Relaxed structures from a DFT study of these cases:
- Mo(CO)6 adsorbed on aminated monoclinic HfO2(001), with 3.8 bridging NH2 and 3.8 bridging OH per nm²
- the reaction Mo(CO)6 → MoC6O6* (in which its C bonds to the surface's O) on aminated monoclinic HfO2(001), with 3.8 bridging NH2 and 3.8 bridging OH per nm²
- the reaction Mo(CO)6 → Mo(CO)5* + CO on aminated monoclinic HfO2(001), with 3.8 bridging NH2 and 3.8 bridging OH per nm²

They can include metastable forms and reference structures, such as a clean host or a free molecule. Learned potentials proposed many of the starting structures, and made any amorphous part.

A slab (C6H24Hf32MoN8O70), relaxed in r2SCAN+rVV10 with the first 40 atoms held:
141
Lattice="10.179 0 0 0 10.3684 0 0 0 32.5" pbc="T T F"
H 4.284 1.05 6.001
H 9.374 1.047 6
H 4.287 6.232 6
H 9.374 6.232 6.001
H 3.098 2.048 6.49
H 8.188 2.046 6.488
H 3.101 7.232 6.486
H 8.187 7.23 6.488
N 3.767 1.36 6.815
N 8.857 1.359 6.814
N 3.769 6.544 6.813
N 8.856 6.543 6.814
O 4.429 3.962 7.258
O 9.518 3.962 7.258
O 4.428 9.146 7.258
O 9.518 9.146 7.258
H 0.518 0.019 7.366
H 5.608 0.019 7.366
H 0.519 5.203 7.366
H 5.607 5.203 7.37
O 1.145 0.739 7.639
O 6.234 0.739 7.64
O 1.146 5.924 7.638
O 6.234 5.924 7.642
Hf 2.993 4.974 8.156
Hf 8.082 4.974 8.157
Hf 2.992 10.158 8.157
Hf 8.082 10.158 8.157
Hf 5.071 2.412 8.382
Hf 10.161 2.412 8.382
Hf 5.071 7.597 8.382
Hf 10.16 7.596 8.382
O 1.775 3.385 8.637
O 6.864 3.384 8.637
O 1.775 8.568 8.637
O 6.864 8.569 8.637
O 3.574 1.24 9.471
O 8.664 1.239 9.47
O 3.574 6.424 9.47
O 8.663 6.423 9.471
O 4.038 3.897 9.776
O 9.128 3.897 9.775
O 4.037 9.082 9.774
O 9.128 9.081 9.774
O 0.783 1.689 10.326
O 5.872 1.69 10.327
O 0.783 6.873 10.327
O 5.871 6.875 10.328
Hf 2.463 2.777 10.658
Hf 7.553 2.776 10.656
Hf 2.464 7.96 10.657
Hf 7.553 7.96 10.656
Hf 4.696 0.224 11.11
Hf 9.787 0.223 11.109
Hf 4.698 5.407 11.11
Hf 9.789 5.406 11.111
O 1.321 4.299 11.372
O 6.411 4.301 11.367
O 1.318 9.482 11.37
O 6.408 9.483 11.368
O 3.127 1.334 12.048
O 8.218 1.334 12.045
O 3.128 6.518 12.048
O 8.218 6.517 12.046
O 3.625 3.841 12.336
O 8.716 3.84 12.332
O 3.623 9.024 12.332
O 8.713 9.024 12.329
O 0.341 0.871 13.012
O 5.428 0.87 13.012
O 0.342 6.055 13.015
O 5.431 6.054 13.014
Hf 7.147 4.949 13.269
Hf 2.06 4.951 13.275
Hf 2.056 10.133 13.27
Hf 7.145 10.134 13.265
Hf 4.287 2.402 13.723
Hf 9.382 2.404 13.719
Hf 4.284 7.584 13.722
Hf 9.375 7.585 13.72
O 0.899 3.466 14.035
O 5.989 3.458 14.025
O 0.887 8.656 14.037
O 5.977 8.655 14.035
O 2.709 1.278 14.613
O 7.803 1.279 14.607
O 2.708 6.463 14.616
O 7.798 6.462 14.611
O 3.193 3.945 14.914
O 8.282 3.944 14.904
O 3.184 9.123 14.902
O 8.273 9.125 14.897
O 4.966 1.807 15.749
O 4.957 7.004 15.746
O 10.056 1.815 15.751
O 10.039 7.005 15.753
Hf 6.77 2.749 15.975
Hf 1.682 2.759 15.989
Hf 1.671 7.94 15.988
Hf 6.762 7.943 15.978
Hf 3.749 0.208 16.229
Hf 8.843 0.214 16.219
Hf 3.748 5.407 16.249
Hf 8.841 5.398 16.234
O 0.519 4.442 16.687
O 5.614 4.436 16.668
O 0.52 9.636 16.703
O 5.611 9.63 16.704
H 6.236 5.164 16.943
H 1.133 5.166 16.991
H 6.235 10.349 16.991
H 1.144 10.354 16.992
O 2.318 1.224 17.142
O 7.407 1.218 17.135
O 2.283 6.402 17.133
O 7.375 6.396 17.126
N 8.071 8.999 17.549
N 2.978 3.823 17.572
N 8.062 3.814 17.558
N 2.979 9 17.558
H 3.638 3.126 17.897
H 8.719 3.119 17.895
H 3.639 8.301 17.878
H 8.763 8.329 17.864
H 2.453 4.13 18.382
H 7.503 4.096 18.355
H 2.455 9.3 18.372
H 7.573 9.327 18.368
O 4.904 6.384 18.85
O 9.653 6.294 19.081
C 5.759 6.344 19.609
C 8.742 6.284 19.775
O 7.242 9.49 21.037
O 7.099 3.098 21.07
C 7.128 4.239 21.085
Mo 7.172 6.296 21.096
C 7.218 8.349 21.072
C 5.636 6.333 22.46
C 8.518 6.266 22.65
O 4.786 6.358 23.221
O 9.255 6.254 23.521

A slab (C6H24Hf32MoN8O70), relaxed in r2SCAN+rVV10 with the first 40 atoms held:
141
Lattice="10.179 0 0 0 10.3684 0 0 0 32.5" pbc="T T F"
H 4.284 1.05 6.001
H 9.374 1.047 6
H 4.287 6.232 6
H 9.374 6.232 6.001
H 3.098 2.048 6.49
H 8.188 2.046 6.488
H 3.101 7.232 6.486
H 8.187 7.23 6.488
N 3.767 1.36 6.815
N 8.857 1.359 6.814
N 3.769 6.544 6.813
N 8.856 6.543 6.814
O 4.429 3.962 7.258
O 9.518 3.962 7.258
O 4.428 9.146 7.258
O 9.518 9.146 7.258
H 0.518 0.019 7.366
H 5.608 0.019 7.366
H 0.519 5.203 7.366
H 5.607 5.203 7.37
O 1.145 0.739 7.639
O 6.234 0.739 7.64
O 1.146 5.924 7.638
O 6.234 5.924 7.642
Hf 2.993 4.974 8.156
Hf 8.082 4.974 8.157
Hf 2.992 10.158 8.157
Hf 8.082 10.158 8.157
Hf 5.071 2.412 8.382
Hf 10.161 2.412 8.382
Hf 5.071 7.597 8.382
Hf 10.16 7.596 8.382
O 1.775 3.385 8.637
O 6.864 3.384 8.637
O 1.775 8.568 8.637
O 6.864 8.569 8.637
O 3.574 1.24 9.471
O 8.664 1.239 9.47
O 3.574 6.424 9.47
O 8.663 6.423 9.471
O 4.038 3.897 9.776
O 9.128 3.897 9.774
O 4.037 9.082 9.774
O 9.128 9.081 9.773
O 0.783 1.689 10.326
O 5.872 1.69 10.327
O 0.783 6.873 10.327
O 5.871 6.875 10.328
Hf 2.463 2.777 10.658
Hf 7.553 2.776 10.656
Hf 2.464 7.96 10.657
Hf 7.553 7.959 10.656
Hf 4.696 0.224 11.11
Hf 9.787 0.223 11.109
Hf 4.698 5.407 11.11
Hf 9.789 5.406 11.111
O 1.321 4.299 11.372
O 6.411 4.301 11.367
O 1.318 9.482 11.37
O 6.408 9.483 11.368
O 3.127 1.334 12.048
O 8.218 1.333 12.045
O 3.128 6.517 12.048
O 8.218 6.517 12.046
O 3.625 3.841 12.336
O 8.715 3.84 12.332
O 3.622 9.024 12.332
O 8.712 9.023 12.329
O 0.341 0.871 13.012
O 5.428 0.869 13.012
O 0.342 6.054 13.016
O 5.43 6.054 13.014
Hf 7.146 4.948 13.269
Hf 2.06 4.95 13.275
Hf 2.056 10.133 13.27
Hf 7.145 10.134 13.265
Hf 4.286 2.402 13.723
Hf 9.382 2.404 13.72
Hf 4.284 7.583 13.722
Hf 9.374 7.585 13.719
O 0.899 3.466 14.035
O 5.989 3.457 14.024
O 0.886 8.655 14.037
O 5.977 8.655 14.035
O 2.708 1.277 14.613
O 7.803 1.278 14.607
O 2.708 6.463 14.616
O 7.797 6.461 14.61
O 3.193 3.945 14.915
O 8.282 3.943 14.903
O 3.183 9.123 14.902
O 8.273 9.125 14.896
O 4.966 1.806 15.749
O 4.957 7.004 15.747
O 10.055 1.814 15.751
O 10.038 7.005 15.753
Hf 6.77 2.748 15.975
Hf 1.682 2.759 15.99
Hf 1.67 7.939 15.988
Hf 6.762 7.942 15.978
Hf 3.749 0.208 16.229
Hf 8.842 0.213 16.219
Hf 8.841 5.397 16.233
Hf 3.748 5.407 16.25
O 0.518 4.442 16.688
O 5.615 4.435 16.665
O 0.52 9.636 16.702
O 5.611 9.629 16.704
H 6.235 5.162 16.942
H 1.133 5.166 16.99
H 6.235 10.348 16.991
H 1.144 10.354 16.992
O 2.318 1.223 17.142
O 7.407 1.217 17.135
O 2.28 6.401 17.133
O 7.375 6.396 17.126
N 8.071 8.998 17.549
N 2.978 3.823 17.572
N 8.062 3.813 17.558
N 2.978 8.998 17.558
H 3.636 3.125 17.897
H 8.719 3.119 17.895
H 3.639 8.3 17.876
H 8.763 8.328 17.863
H 2.452 4.13 18.382
H 7.504 4.096 18.355
H 2.455 9.298 18.372
H 7.573 9.327 18.368
O 4.897 6.364 18.837
O 9.643 6.303 19.102
C 5.745 6.329 19.605
C 8.727 6.292 19.788
O 7.176 9.492 21.017
O 7.115 3.099 21.084
C 7.128 4.24 21.095
Mo 7.148 6.298 21.099
C 7.169 8.351 21.062
C 5.599 6.319 22.45
C 8.489 6.295 22.66
O 4.738 6.333 23.199
O 9.227 6.299 23.53

A slab (C6H24Hf32MoN8O70), relaxed in r2SCAN+rVV10 with the first 40 atoms held:
141
Lattice="10.179 0 0 0 10.3684 0 0 0 32.5" pbc="T T F"
H 4.284 1.05 6.001
H 9.374 1.047 6
H 4.287 6.232 6
H 9.374 6.232 6.001
H 3.098 2.048 6.49
H 8.188 2.046 6.488
H 3.101 7.232 6.486
H 8.187 7.23 6.488
N 3.767 1.36 6.815
N 8.857 1.359 6.814
N 3.769 6.544 6.813
N 8.856 6.543 6.814
O 4.429 3.962 7.258
O 9.518 3.962 7.258
O 4.428 9.146 7.258
O 9.518 9.146 7.258
H 0.518 0.019 7.366
H 5.608 0.019 7.366
H 0.519 5.203 7.366
H 5.607 5.203 7.37
O 1.145 0.739 7.639
O 6.234 0.739 7.64
O 1.146 5.924 7.638
O 6.234 5.924 7.642
Hf 2.993 4.974 8.156
Hf 8.082 4.974 8.157
Hf 2.992 10.158 8.157
Hf 8.082 10.158 8.157
Hf 5.071 2.412 8.382
Hf 10.161 2.412 8.382
Hf 5.071 7.597 8.382
Hf 10.16 7.596 8.382
O 1.775 3.385 8.637
O 6.864 3.384 8.637
O 1.775 8.568 8.637
O 6.864 8.569 8.637
O 3.574 1.24 9.471
O 8.664 1.239 9.47
O 3.574 6.424 9.47
O 8.663 6.423 9.471
O 4.039 3.897 9.773
O 9.128 3.897 9.774
O 4.039 9.082 9.774
O 9.127 9.081 9.776
O 0.782 1.69 10.328
O 5.872 1.689 10.328
O 0.782 6.874 10.327
O 5.871 6.875 10.328
Hf 2.465 2.775 10.655
Hf 7.553 2.776 10.657
Hf 2.464 7.96 10.655
Hf 7.552 7.961 10.658
Hf 4.7 0.222 11.111
Hf 9.787 0.223 11.11
Hf 4.698 5.407 11.108
Hf 9.786 5.407 11.109
O 1.319 4.3 11.366
O 6.41 4.3 11.369
O 1.321 9.486 11.366
O 6.411 9.483 11.373
O 3.129 1.332 12.048
O 8.217 1.333 12.049
O 3.129 6.517 12.044
O 8.216 6.518 12.048
O 3.624 3.839 12.327
O 8.713 3.839 12.331
O 3.627 9.024 12.33
O 8.715 9.025 12.337
O 0.339 0.867 13.015
O 5.432 0.869 13.016
O 0.337 6.051 13.013
O 5.431 6.054 13.013
Hf 2.055 4.949 13.263
Hf 7.147 4.95 13.268
Hf 2.055 10.13 13.267
Hf 7.152 10.136 13.277
Hf 4.283 2.399 13.717
Hf 9.376 2.4 13.723
Hf 4.293 7.588 13.718
Hf 9.376 7.587 13.723
O 0.893 3.465 14.029
O 5.978 3.468 14.03
O 0.901 8.636 14.02
O 5.989 8.652 14.037
O 2.703 1.274 14.612
O 7.801 1.28 14.62
O 2.715 6.46 14.604
O 7.797 6.464 14.615
O 3.186 3.938 14.894
O 8.274 3.943 14.901
O 3.19 9.122 14.9
O 8.286 9.133 14.919
O 4.949 1.82 15.747
O 10.056 6.99 15.749
O 10.05 1.821 15.751
O 4.964 7.003 15.751
Hf 1.682 2.753 15.979
Hf 6.755 2.758 15.977
Hf 1.684 7.93 15.976
Hf 6.769 7.948 15.99
Hf 3.747 0.21 16.228
Hf 3.756 5.396 16.215
Hf 8.836 5.401 16.229
Hf 8.839 0.226 16.259
O 0.52 4.438 16.688
O 5.612 4.455 16.691
O 0.532 9.617 16.65
O 5.606 9.636 16.693
H 1.141 5.16 16.974
H 6.235 5.174 16.983
H 1.141 10.329 16.975
H 6.228 10.362 16.978
O 2.317 1.227 17.147
O 7.359 1.221 17.133
O 2.32 6.397 17.133
O 7.4 6.408 17.142
N 2.983 3.823 17.548
N 8.06 3.819 17.552
N 2.978 8.998 17.557
N 8.065 9.004 17.571
H 8.721 3.114 17.849
H 3.643 3.134 17.889
H 3.643 8.306 17.88
H 8.728 8.31 17.895
H 7.534 4.101 18.371
H 2.471 4.164 18.352
H 2.449 9.295 18.369
H 7.54 9.306 18.383
O 9.842 1.081 18.702
O 0.041 5.749 19.386
C 10.09 1.813 19.546
C 0.172 4.768 19.954
O 3.446 2.648 20.569
C 2.333 2.82 20.745
Mo 0.319 3.061 21.108
C 8.483 3.238 21.471
O 7.364 3.334 21.667
C 0.382 1.426 22.344
C 0.75 4.263 22.724
O 0.409 0.52 23.038
O 0.997 4.918 23.625

A slab (C6H24Hf32MoN8O70), relaxed in r2SCAN+rVV10 with the first 40 atoms held:
141
Lattice="10.179 0 0 0 10.3684 0 0 0 32.5" pbc="T T F"
H 4.284 1.05 6.001
H 9.374 1.047 6
H 4.287 6.232 6
H 9.374 6.232 6.001
H 3.098 2.048 6.49
H 8.188 2.046 6.488
H 3.101 7.232 6.486
H 8.187 7.23 6.488
N 3.767 1.36 6.815
N 8.857 1.359 6.814
N 3.769 6.544 6.813
N 8.856 6.543 6.814
O 4.429 3.962 7.258
O 9.518 3.962 7.258
O 4.428 9.146 7.258
O 9.518 9.146 7.258
H 0.518 0.019 7.366
H 5.608 0.019 7.366
H 0.519 5.203 7.366
H 5.607 5.203 7.37
O 1.145 0.739 7.639
O 6.234 0.739 7.64
O 1.146 5.924 7.638
O 6.234 5.924 7.642
Hf 2.993 4.974 8.156
Hf 8.082 4.974 8.157
Hf 2.992 10.158 8.157
Hf 8.082 10.158 8.157
Hf 5.071 2.412 8.382
Hf 10.161 2.412 8.382
Hf 5.071 7.597 8.382
Hf 10.16 7.596 8.382
O 1.775 3.385 8.637
O 6.864 3.384 8.637
O 1.775 8.568 8.637
O 6.864 8.569 8.637
O 3.574 1.24 9.471
O 8.664 1.239 9.47
O 3.574 6.424 9.47
O 8.663 6.423 9.471
O 4.038 3.897 9.774
O 9.127 3.897 9.775
O 4.039 9.082 9.774
O 9.127 9.081 9.775
O 0.783 1.689 10.326
O 5.872 1.689 10.327
O 0.782 6.873 10.327
O 5.872 6.874 10.328
Hf 2.464 2.775 10.656
Hf 7.553 2.776 10.658
Hf 2.464 7.96 10.655
Hf 7.553 7.961 10.658
Hf 4.699 0.223 11.11
Hf 9.787 0.223 11.11
Hf 4.699 5.407 11.11
Hf 9.786 5.407 11.11
O 1.318 4.297 11.369
O 6.409 4.298 11.371
O 1.319 9.484 11.367
O 6.411 9.484 11.371
O 3.129 1.333 12.046
O 8.216 1.333 12.048
O 3.129 6.517 12.045
O 8.217 6.518 12.048
O 3.624 3.84 12.331
O 8.713 3.84 12.334
O 3.625 9.024 12.329
O 8.714 9.025 12.334
O 0.34 0.871 13.012
O 5.431 0.87 13.016
O 0.34 6.054 13.013
O 5.431 6.054 13.012
Hf 2.054 4.947 13.268
Hf 7.148 4.95 13.272
Hf 2.055 10.132 13.266
Hf 7.149 10.136 13.272
Hf 4.286 2.402 13.721
Hf 9.377 2.401 13.724
Hf 4.288 7.585 13.716
Hf 9.377 7.586 13.723
O 0.891 3.467 14.037
O 5.979 3.471 14.038
O 0.895 8.647 14.028
O 5.984 8.651 14.031
O 2.707 1.276 14.609
O 7.799 1.281 14.617
O 2.711 6.458 14.607
O 7.799 6.464 14.616
O 3.185 3.935 14.9
O 8.278 3.944 14.908
O 3.188 9.121 14.897
O 8.281 9.131 14.91
O 4.963 6.997 15.745
O 10.056 6.995 15.748
O 4.955 1.821 15.752
O 10.051 1.813 15.75
Hf 1.678 2.754 15.988
Hf 6.764 2.761 15.988
Hf 1.684 7.931 15.978
Hf 6.764 7.943 15.979
Hf 3.75 0.211 16.22
Hf 8.834 0.223 16.244
Hf 3.757 5.391 16.222
Hf 8.842 5.399 16.239
O 0.527 4.446 16.694
O 5.616 4.454 16.702
O 0.52 9.617 16.682
O 5.604 9.634 16.686
H 1.144 5.161 16.999
H 6.239 5.174 16.993
H 1.141 10.341 16.964
H 6.226 10.357 16.974
O 2.313 1.215 17.138
O 7.371 1.218 17.136
O 2.333 6.406 17.136
O 7.401 6.414 17.142
N 2.984 3.815 17.558
N 8.073 3.817 17.563
N 2.974 9.003 17.553
N 8.051 9.01 17.562
H 3.648 3.122 17.882
H 8.741 3.127 17.884
H 3.633 8.318 17.903
H 8.686 8.284 17.868
H 2.444 9.335 18.35
H 2.463 4.123 18.371
H 7.55 4.117 18.377
H 7.502 9.288 18.367
O 9.902 1.104 18.895
O 0.057 6.786 19.04
C 10.095 0.278 19.664
C 0.153 7.676 19.75
O 3.36 9.534 20.943
C 2.228 9.414 20.996
Mo 0.178 9.218 21.109
O 7.182 8.912 21.222
C 8.317 9.026 21.198
C 0.105 0.33 22.531
C 0.383 7.815 22.6
O 0.048 1.145 23.327
O 0.482 7.034 23.425

A slab (C6H24Hf32MoN8O70), relaxed in r2SCAN+rVV10 with the first 40 atoms held:
141
Lattice="10.179 0 0 0 10.3684 0 0 0 32.5" pbc="T T F"
H 4.284 1.05 6.001
H 9.374 1.047 6
H 4.287 6.232 6
H 9.374 6.232 6.001
H 3.098 2.048 6.49
H 8.188 2.046 6.488
H 3.101 7.232 6.486
H 8.187 7.23 6.488
N 3.767 1.36 6.815
N 8.857 1.359 6.814
N 3.769 6.544 6.813
N 8.856 6.543 6.814
O 4.429 3.962 7.258
O 9.518 3.962 7.258
O 4.428 9.146 7.258
O 9.518 9.146 7.258
H 0.518 0.019 7.366
H 5.608 0.019 7.366
H 0.519 5.203 7.366
H 5.607 5.203 7.37
O 1.145 0.739 7.639
O 6.234 0.739 7.64
O 1.146 5.924 7.638
O 6.234 5.924 7.642
Hf 2.993 4.974 8.156
Hf 8.082 4.974 8.157
Hf 2.992 10.158 8.157
Hf 8.082 10.158 8.157
Hf 5.071 2.412 8.382
Hf 10.161 2.412 8.382
Hf 5.071 7.597 8.382
Hf 10.16 7.596 8.382
O 1.775 3.385 8.637
O 6.864 3.384 8.637
O 1.775 8.568 8.637
O 6.864 8.569 8.637
O 3.574 1.24 9.471
O 8.664 1.239 9.47
O 3.574 6.424 9.47
O 8.663 6.423 9.471
O 4.038 3.897 9.774
O 9.128 3.897 9.774
O 4.039 9.082 9.774
O 9.127 9.081 9.776
O 0.783 1.688 10.326
O 5.873 1.689 10.327
O 0.783 6.872 10.326
O 5.871 6.875 10.328
Hf 2.464 2.775 10.656
Hf 7.553 2.776 10.657
Hf 2.464 7.959 10.655
Hf 7.552 7.961 10.659
Hf 4.7 0.222 11.111
Hf 9.787 0.223 11.11
Hf 4.698 5.407 11.109
Hf 9.786 5.408 11.11
O 1.317 4.297 11.37
O 6.409 4.298 11.37
O 1.319 9.482 11.368
O 6.41 9.483 11.374
O 3.129 1.333 12.046
O 8.217 1.333 12.048
O 3.128 6.517 12.045
O 8.216 6.519 12.048
O 3.623 3.84 12.33
O 8.713 3.84 12.331
O 3.626 9.023 12.328
O 8.714 9.026 12.338
O 0.343 0.872 13.009
O 5.431 0.87 13.017
O 0.339 6.056 13.013
O 5.431 6.055 13.012
Hf 2.054 4.949 13.267
Hf 7.147 4.95 13.27
Hf 2.056 10.131 13.265
Hf 7.15 10.137 13.277
Hf 4.284 2.401 13.719
Hf 9.377 2.4 13.722
Hf 4.292 7.587 13.719
Hf 9.374 7.587 13.725
O 0.89 3.471 14.038
O 5.977 3.471 14.035
O 0.893 8.647 14.03
O 5.987 8.652 14.038
O 2.704 1.276 14.611
O 7.801 1.281 14.616
O 2.714 6.46 14.606
O 7.796 6.463 14.615
O 3.183 3.937 14.901
O 8.276 3.941 14.901
O 3.189 9.124 14.892
O 8.282 9.132 14.921
O 4.951 1.821 15.748
O 10.054 1.81 15.742
O 4.964 7 15.753
O 10.054 6.992 15.751
Hf 1.678 2.752 15.987
Hf 6.76 2.759 15.983
Hf 1.681 7.928 15.974
Hf 6.769 7.947 15.992
Hf 3.754 0.209 16.219
Hf 3.754 5.392 16.223
Hf 8.838 5.395 16.231
Hf 8.839 0.225 16.255
O 0.52 4.441 16.7
O 5.612 4.454 16.698
O 0.528 9.617 16.69
O 5.609 9.634 16.694
H 1.142 5.16 16.993
H 6.235 5.173 16.99
H 1.153 10.341 16.961
H 6.23 10.362 16.978
O 2.314 1.21 17.141
O 7.359 1.214 17.128
O 2.318 6.396 17.133
O 7.406 6.414 17.144
N 2.989 8.985 17.534
N 2.983 3.812 17.559
N 8.061 3.819 17.555
N 8.07 9.012 17.582
H 3.65 3.123 17.886
H 8.729 3.131 17.879
H 3.657 8.298 17.863
H 8.717 8.301 17.903
H 2.453 9.284 18.338
H 2.466 4.13 18.371
H 7.536 4.12 18.367
H 7.528 9.304 18.388
O 9.847 1.335 18.722
C 0.197 0.824 19.601
O 0.561 7.497 19.571
O 3.978 0.652 19.961
C 0.818 8.467 20.113
C 2.953 0.329 20.343
Mo 1.107 10.232 21.144
C 9.461 9.908 22.021
C 1.226 1.617 22.203
O 8.445 9.751 22.516
C 2.052 9.19 22.655
O 1.263 2.596 22.789
O 2.579 8.601 23.476

A slab (C6H24Hf32MoN8O70), relaxed in r2SCAN+rVV10 with the first 40 atoms held:
141
Lattice="10.179 0 0 0 10.3684 0 0 0 32.5" pbc="T T F"
H 4.284 1.05 6.001
H 9.374 1.047 6
H 4.287 6.232 6
H 9.374 6.232 6.001
H 3.098 2.048 6.49
H 8.188 2.046 6.488
H 3.101 7.232 6.486
H 8.187 7.23 6.488
N 3.767 1.36 6.815
N 8.857 1.359 6.814
N 3.769 6.544 6.813
N 8.856 6.543 6.814
O 4.429 3.962 7.258
O 9.518 3.962 7.258
O 4.428 9.146 7.258
O 9.518 9.146 7.258
H 0.518 0.019 7.366
H 5.608 0.019 7.366
H 0.519 5.203 7.366
H 5.607 5.203 7.37
O 1.145 0.739 7.639
O 6.234 0.739 7.64
O 1.146 5.924 7.638
O 6.234 5.924 7.642
Hf 2.993 4.974 8.156
Hf 8.082 4.974 8.157
Hf 2.992 10.158 8.157
Hf 8.082 10.158 8.157
Hf 5.071 2.412 8.382
Hf 10.161 2.412 8.382
Hf 5.071 7.597 8.382
Hf 10.16 7.596 8.382
O 1.775 3.385 8.637
O 6.864 3.384 8.637
O 1.775 8.568 8.637
O 6.864 8.569 8.637
O 3.574 1.24 9.471
O 8.664 1.239 9.47
O 3.574 6.424 9.47
O 8.663 6.423 9.471
O 4.039 3.9 9.775
O 9.131 3.897 9.776
O 4.038 9.08 9.767
O 9.128 9.079 9.769
O 0.783 1.688 10.322
O 5.869 1.699 10.33
O 0.786 6.869 10.326
O 5.865 6.882 10.338
Hf 2.461 2.78 10.655
Hf 7.552 2.781 10.658
Hf 2.468 7.956 10.654
Hf 7.555 7.958 10.654
Hf 4.7 0.219 11.101
Hf 9.78 0.225 11.103
Hf 4.701 5.403 11.12
Hf 9.795 5.404 11.114
O 1.324 4.301 11.379
O 6.419 4.315 11.361
O 1.311 9.474 11.36
O 6.418 9.492 11.351
O 3.128 1.333 12.031
O 8.213 1.333 12.044
O 3.118 6.516 12.082
O 8.22 6.515 12.052
O 3.625 3.843 12.328
O 8.719 3.842 12.335
O 3.62 9.016 12.307
O 8.712 9.018 12.323
O 5.418 0.849 13.011
O 0.341 0.874 12.992
O 5.42 6.031 13.034
O 0.352 6.062 13.018
Hf 2.061 10.146 13.233
Hf 2.062 4.946 13.294
Hf 7.159 4.948 13.282
Hf 7.142 10.127 13.259
Hf 4.305 2.414 13.705
Hf 9.375 2.397 13.72
Hf 4.269 7.573 13.727
Hf 9.356 7.571 13.717
O 0.911 3.445 14.011
O 6.028 3.425 13.988
O 5.967 8.635 14.001
O 0.863 8.682 14.052
O 2.723 1.279 14.574
O 7.8 1.266 14.603
O 7.803 6.461 14.62
O 2.66 6.447 14.723
O 3.166 9.131 14.845
O 3.228 3.94 14.902
O 8.301 3.951 14.926
O 8.262 9.115 14.887
O 4.971 1.824 15.733
O 10.059 1.771 15.716
O 4.911 7.029 15.722
O 10.048 6.994 15.747
Hf 1.685 2.717 15.943
Hf 1.625 8.005 15.929
Hf 6.794 2.731 15.965
Hf 6.74 7.94 15.971
Hf 3.765 0.216 16.169
Hf 8.839 0.186 16.225
Hf 3.814 5.379 16.284
Hf 8.809 5.413 16.309
O 0.49 4.357 16.631
O 5.622 4.443 16.568
O 0.533 9.631 16.716
O 5.619 9.644 16.664
H 6.224 5.181 16.914
H 1.164 10.355 17.007
H 6.245 10.355 16.972
O 2.312 1.168 17.094
O 7.41 1.193 17.127
H 1.046 5.005 17.099
O 7.252 6.368 17.089
O 2.156 6.404 17.319
N 3.03 8.965 17.442
N 2.931 3.743 17.502
N 8.068 8.958 17.535
N 7.994 3.79 17.565
H 3.808 8.367 17.699
H 3.654 3.078 17.76
H 8.667 3.124 17.926
H 8.735 8.266 17.856
H 2.59 9.25 18.309
H 2.454 3.944 18.375
H 7.461 4.117 18.364
O 4.036 6.178 18.381
H 7.556 9.255 18.359
O 9.533 6.08 18.541
C 2.826 6.46 18.56
C 0.169 6.266 19.357
O 0.803 9.741 20.037
C 1.181 8.667 20.177
Mo 1.737 6.723 20.456
C 2.172 4.757 20.864
O 2.389 3.659 21.101
C 3.599 7.339 21.141
O 4.647 7.7 21.408
C 0.772 6.793 22.256
O 0.215 6.808 23.256
